FeAgBa2S4 (P2_1/m, No. 11), anion: S
functional: r²SCAN+rVV10
hydrolysis energy (forming H2S): -0.03 eV per H₂O